First-principles data

With r2SCAN molecular dynamics, we obtain for the recoil ejection of H from the surface of (110) face of silicon with every top atom singly terminated by hydrogen and a subsequent HCl loading of 0.8 nm⁻² (hydrogen at the very top of the slab, attached through 1 H–Si bond, recoiling perpendicularly outward, 0 K, 1.25 nm² cell) (remark: not checked against measurements) an estimated outward kinetic energy of the ejected H atom after a recoil of 3.875 eV of 0.11 eV and an estimated outward kinetic energy of the ejected H atom after a recoil of 5.4 eV of 1.68 eV.
With transition-state theory with Eckart tunneling on ωB97M-V//ωB97X-D3(BJ), we obtain for the gas-phase protolysis Co(Me-amd)2 + N2H4 → Co(Me-amd)(NH2NH) + HMe-amd (HMe-amd: N,N'-dimethylacetamidine, Me-amd: N,N'-dimethylacetamidinate) (remark: this method missed its lab check on rates; in ωB97M-V at 300 °C it's limited by the products' separation, so only an upper bound; a ground state's spin is unsure; overstated, as the saddle lies below the reactants) a high-pressure-limit log₁₀(reaction efficiency per collision) at 100 °C of -8.8, a high-pressure-limit log₁₀(reaction efficiency per collision) at 200 °C of -6.5, a high-pressure-limit log₁₀(reaction efficiency per collision) at 300 °C of -4.9 and a high-pressure-limit log₁₀(reaction efficiency per collision) at 400 °C of -3.9.
With HSE, we obtain for interstitial H near the interface of amorphous La2O3 on amorphous SiO2 (1.6 Å into the amorphous La2O3 from interface 2, bonded to 1 La + 1 O at charge +1, bonded to 3 La at charge -1) (remark: one site in one model; a metastable level; the H stays a proton, with its electrons on the stack's own atoms; this method missed its lab check) an E(+1/0) − E_V, with E_V of amorphous La₂O₃ of 4.17 eV, a separation between the amorphous La₂O₃ conduction-band edge and the +1/0 trap level, E_C − E_t of 0.55 eV, an E(+1/0) − E_V, with E_V of amorphous SiO₂ of 6.31 eV, a separation between the amorphous SiO₂ conduction-band edge and the +1/0 trap level, E_C − E_t of 1.16 eV, an E(0/-1) − E_V, with E_V of amorphous La₂O₃ of 2.27 eV and a separation between the amorphous La₂O₃ conduction-band edge and the 0/-1 trap level, E_C − E_t of 2.46 eV.
With r²SCAN, we obtain for Cl at a vacancy of Al near Al on Cu's site in CuAl (C2/m) (replacing one 2a Cu atom, cell with β = 125°) a distance of the Cl defect from the nearest ideal Al lattice position of 0.96 Å.